DFT results

According to r²SCAN, Ca2Cu3ZnGe4 (P-4m2) has a nearest neighbours (Cu–Ge) of 2.39 Å, a nearest neighbours (Zn–Ge) of 2.51 Å and a nearest neighbours (Ca–Ge) of 3.12 Å. At the r²SCAN level, Pd7Bi3 (C2/m) shows a formation energy of -0.20 eV/atom. At the r²SCAN level, Zr$_4$C$_3$N (R$\bar{3}$m, No. 166) shows a shear modulus of 181 GPa, a Young's modulus of 432 GPa, a Poisson ratio of 0.20, a density of 6.70 g/cm³, a hydrostatic bulk modulus of 237 GPa and a universal anisotropy index of 0.00. At the r2SCAN+rVV10 level, BaCaAsH (P63mc) shows a hole mass (in the ab plane) of 2.4 m_e and a hole mass (along c) of 1.6 m_e. At the HSE level, K$_3$Cu$_3$As$_2$ (R$\bar{3}$m, No. 166) shows a calculated least direct gap of 2.05 eV and a calculated band gap with spin-orbit coupling of 2.02 eV. According to r²SCAN, BaSr2Al9 (R-3m) has a permittivity at 633 nm (ε1) of -11 and a permittivity at 633 nm (ε2) of 26. According to r²SCAN, IrMoO$_6$ (P2$_1$/c, No. 14) has a field gradient Vzz (Mo) of -0.65 ×10²¹ V/m², a field gradient's asymmetry (Mo) of 0.49, a quadrupole coupling size (Mo) of 0.347 MHz and a highest NQR line (Mo) of 0.100 MHz. According to r²SCAN, Rh$_3$CuZn$_4$ (I4/mmm, No. 139) has a bulk modulus of 179 GPa.